First-principles data

Ni2Si (Pnma), interstitial Cr diffusion, axes b < a < c by RPBE on r²SCAN geometries → Cr magnetic moment at the saddle point 1.70 μB
W2C (P-31m), Cr migration by the vacancy mechanism, on W's site, paired with a vacancy of W by RPBE on r²SCAN geometries → Cr magnetic moment at the saddle point 0 μB